First-principles data

Crystal & Space group & System & observed & Theory & Remark & Result \\
\hline
TiMo2IrO8 & No. 10 & - & - & PBE & - & volumetric mass density 6.918 g cm⁻³; nearest-neighbor distance averaged over all atoms 1.986 angstrom; length of lattice vector a 4.633 angstrom; lattice parameter b 3.126 angstrom; c-axis length 9.281 angstrom; lattice parameter β (conventional cell) 90.50 ° \\
PdTe2 & No. 205 & neutral Vac(Pd) center, supercell size: 24 atoms, chemical potential limit: Te-rich & - & PBEsol & doubtful & ΔE_f 0.2 eV \\
TaNb2N5 & No. 36 & - & - & PBE & - & harmonic average of the effective mass of holes over crystal directions 0.550 m_0 \\
Ga2Al4As2PSb3 & Pm & - & - & PBE+D3(BJ) & - & effective mass of electrons 0.09 m_0 \\
B20 MnSi & - & (001) surface plane, 8.9 Å thin film & - & r2SCAN & doubtful: it includes the strain energy of another functional's geometry & surface energy σ 1.8 J m⁻² \\
paralaurionite (HPbOCl) & - & sheet, 1L nanosheet & - & LDA & - & calculated VBM–CBM gap 3.3 eV \\
InGa3O6 & No. 146 & neutral Vac(Ga) center (site 2 of 3), 40-atom cell, chemical potentials of the pure elements & - & SevenNet-0 (machine-learned potential) & - & ΔE_f 8.3 eV \\
Ta2SiGe & No. 25 & neutral Vac(Ge) center, 32-atom cell, chemical potentials of the pure elements & - & PET-OMat-S (machine-learned potential) & - & ΔE_f 2.1 eV \\
Ta2O5 & No. 59 & (010) surface plane, 19.7 Å thin film & Ta2O5 (phase not stated): electron affinity 3.3 eV & revTPSS & - & electron affinity χ 4.5 eV \\
β-Si3N4 & - & (0001) surface plane, 5.8 Å thin film & - & HSE06@PBE & - & ionization potential (IP) 7.1 eV \\
4H-Cu & No. 194 & (0001) surface plane, 6.3 Å thin film & Cu (Fm-3m): mean surface energy 1.78 J/m² & PET-OMat-S (machine-learned potential) & - & surface energy σ 1.4 J m⁻² \\
MgCdInGa3O8 & No. 160 & - & - & PW91 & - & effective mass of electrons 0.21 m_0 \\
Ga2SeS & No. 160 & sheet, 3 ML & - & HSE06@PBE & - & calculated E_g^dir 2.131 eV \\
HfSnS2Se2 & No. 10 & - & - & PBE+D3(BJ) & - & average layer-to-layer distance 5.905 angstrom \\
orthorhombic Ca2Sn & - & (001) surface plane, 14.4 Å thin film & - & PBE & - & surface energy σ 1.0 J m⁻² \\
In4AlP5 & No. 8 & Ru(In) center (site 4 of 4), sublattice concentration 1/12 & - & PBE & - & length of lattice vector a 7.150 angstrom; lattice parameter b 4.125 angstrom; c-axis length 16.93 angstrom; doped-site bond distance d_avg, averaged over the 4 nearest neighbours 2.276 angstrom; change in average atomic volume -2.083 % \\